Calculated properties

With rev-vdW-DF2, we obtain for the reaction Ti(NH2)F* + H* → Ti(NH2)* + HF* on N/Ti-terminated TiN(100) (remark: freeing the products takes more than this barrier; a much lower path may exist; a reactant or product has no intact minimum) a r(Ti···F) of the scissile bond in the transition structure of 3.80 Å, a fluorine-hydrogen distance in the activated complex (bond being formed) of 0.99 Å, a magnitude of the imaginary vibrational wavenumber at the saddle point, slab kept rigid of 31 1/cm, a net Bader charge of the adsorbate at the transition state of 0.21 e and a zero-point energy contribution to the forward activation barrier of 0.08 eV.